First-principles data

At the DD-RSH-CAM with spin-orbit coupling level, Rb2MgZn2Si2H10 (space group P-1) shows a calculated band gap of 5.58 eV. At the HSE06 hybrid DFT level, willemite-type zinc germanate shows a calculated band gap of 4.07 eV. Experiment gives it a band gap of 4.68 eV. At the DD-RSH-CAM with spin-orbit coupling level, BiGeTaO6 (space group P312) shows a calculated band gap of 3.86 eV. According to r2SCAN meta-GGA, Pd₂₉Se₄ (space group P4̄2m, #111) has a calculated band gap of 0.00 eV. According to HSE06 hybrid DFT, Na2Sr2CaSnO6 (space group Fddd) has a calculated band gap of 4.31 eV. According to r²SCAN+rVV10, GeSbTe2I (space group P321) has a calculated band gap of 0.78 eV. At the G0W0 with spin-orbit coupling level, PbO (space group Aem2) shows a calculated band gap of 2.49 eV. In the lab, PbO (litharge (α, tetragonal), P4/nmm) shows a band gap of 1.9 eV. According to r2SCAN meta-GGA, Al₈Mo₁₁ReN₂₄ (space group Amm2, #38) has a calculated band gap of 0.00 eV. At the HSE06 hybrid DFT level, Mg₇Zn₂As₂Te₆ (space group P4̄m2, #115) shows a calculated band gap of 1.62 eV. According to G0W0 with spin-orbit coupling, Li₂GaAlO₄ (space group R3̄m, #166) has a calculated band gap of 7.74 eV. According to HSE06 hybrid DFT, YAgS₄ (space group P4/nbm, #125) has a calculated band gap of 1.59 eV. According to HSE06 hybrid DFT, YSiBO₅ (space group P3₁21, #152) has a calculated band gap of 6.74 eV. At the r2SCAN meta-GGA level, aluminum telluride (Al₂Te₃) (space group P4₂/mnm, #136) shows a calculated band gap of 1.42 eV. Measurements on Al2Te3 (phase not stated) find a band gap of 2.4 eV. According to HSE06 hybrid DFT, BaHgS2 (space group Pmc21) has a calculated band gap of 1.97 eV. According to r2SCAN meta-GGA, Dy2Ge2O7 (space group Fd-3m) (remark: 4f levels left out) has a calculated band gap of 4.07 eV. At the HSE06 hybrid DFT level, LaYAl₂O₆ (space group Pmn2₁, #31) shows a calculated band gap of 6.38 eV. According to r2SCAN meta-GGA, BeCoAlO₄ (space group Pnma, #62) has a calculated band gap of 1.81 eV. According to HSE06 hybrid DFT, Ca₃Y₄S₈ (space group C2/m, #12) has a calculated band gap of 0.00 eV. According to HSE06 hybrid DFT, Rb4Tl2PbHg8CdS16 (space group F222) has a calculated band gap of 1.64 eV. At the HSE06 hybrid DFT level, Sr5V3O12I (space group P63/m) shows a calculated band gap of 3.69 eV. At the HSE06 hybrid DFT level, V2O5 (space group P21/m) shows a calculated band gap of 3.19 eV. Experiment gives V2O5 (Pmmn) a band gap of 2.24 eV (single crystal, semiconducting state). According to HSE06 hybrid DFT, LiBeAl3Si33C36 (space group Cm) has a calculated band gap of 2.97 eV. At the r2SCAN meta-GGA level, Ba₅Mg₁₈Ge₁₃ (space group P6̄2m, #189) shows a calculated band gap of 0.00 eV. At the r2SCAN meta-GGA level, MgZnSnIrSbO8 (space group P21) shows a calculated band gap of 1.31 eV.